Calculations on Na3LiH4 (space group Pm-3m) with PBEsol (remark: doubtful: the cell and its end members may not have kept one structure) yield an E_mix (ref. LiH and NaH, both Fm-3m) of 42.59 meV/atom.